Ba3NiSi (P-6m2, No. 187) by r2SCAN+rVV10 => volume per atom 38.8 Å³/atom
IInO6Zn (P4_2nm, No. 102), (110) slab, against: SiC by HSE06, with the vacuum from r2SCAN+rVV10 => ionization potential from the HSE06 hybrid functional 9.41 eV, depth of the HSE06 conduction band minimum below the vacuum level 6.96 eV
HF with added CF₃CO₂H (5000 Pa, 200 °C) by B3LYP-D3(BJ) (remark: the pressure is the additive's, beside 1,000 Pa of HF) => helper-assisted transition-state energy on nitride -0.46 eV
Cu2ZrBr6 (C2) by r2SCAN+rVV10 => volume per atom 26.5 Å³/atom